Computed values

ordered Ge0.25Si0.75(11-20) surface [R3m, rhombohedral], hydrogen-terminated film, 5.8 Å thick by AM05 => computed minimum direct band gap 1.427 eV
Li5In4(10-10) surface [P-3m1, trigonal], 8.2 Å thick layer by DFT (PBEsol) (remark: doubtful: the cells may differ in a second way, such as a distortion that only some of them made, so their differences needn't come from the stated change) => ⟨dNN⟩ 2.840 Å, slab thickness d between the centres of the outermost atoms 7.904 Å, minimum distance between any two atoms 2.749 Å
Li2O (lithium oxide) [Fm-3m, cubic], (110) slab, 4.9 Å thick layer by PW91 => ionization energy 4.73 eV
ordered W0.5Mo0.5S0.5Se1.5 [Cm, monoclinic], two-dimensional structure, 1L nanosheet by HSE06@PBE => computed band gap 2.03 eV
Ni (nickel), Mn(Ni) center, sublattice concentration 1/27 by DFT (PBE) => substitution energy E_sub -0.44 eV
GaAlNP [P3m1, trigonal], V(Ga)^{0} center (next to 1 N and 3 P), -1% biaxial epitaxial strain on (0001) (ordered-phase indexing), 32-atom simulation cell by DFT-LDA => average outward displacement of the defect's nearest neighbors -0.241 Å, largest displacement magnitude among host-lattice atoms 0.449 Å
InCu3O2(0001) surface [R-3m, rhombohedral], 13.1 Å thick layer by DFT (PBE) => surface formation energy 0.06 J/m²
CoNiSi4 [R-3m, rhombohedral], Ga(Si) center (10-fold site), sublattice concentration 1/16 by DFT-LDA => substitution energy E_sub 0.52 eV
ordered NaTa0.5Nb0.5O3 [P4/m, tetragonal] by MACE-MPA-0 (machine-learned potential) (remark: doubtful: the cell and its end members may not have kept one structure) => E_mix (ref. NaNbO3 and NaTaO3, both P4/mbm) -1.341 meV atom⁻¹
modderite (cobalt arsenide), (010) slab, 3.5 Å thick layer by MACE-MPA-0 (machine-learned potential) => surface formation energy 0.81 J/m²
NaLiNb2O6 [R3] by PET-MAD-S 1.6+D3(BJ) (machine-learned potential) => atomic volume 11.2 Å³/atom
YAgTe2(100) surface [P-42_1m, tetragonal], 10.4 Å thick layer by DFT (PBEsol) => ionization energy 5.19 eV
anhydrite (calcium sulfate) by DFT (PBEsol) => computed largest energy gap near the Fermi level 6.067 eV, computed energy separation between the highest filled and lowest empty states 6.067 eV
SrRuO3 (SRO) [Imma, orthorhombic] by r2SCAN meta-GGA => cell parameter a 5.527 Å, b lattice parameter 7.812 Å, length of lattice vector c 5.621 Å
elpasolite Rb2NaCoF6 by HSE06 hybrid DFT => maximum local spin moment 3.290 μ_B
In7As4Sb3 [P1], Ge substituting for Sb (site 1 of 2), 1 in 6 by r2SCAN meta-GGA => cell parameter a 6.272 Å, b lattice parameter 7.674 Å, length of lattice vector c 9.913 Å, average nearest-neighbor distance at the 4-coordinate dopant site 2.629 Å, relative variation of the volume per atom -1.728 %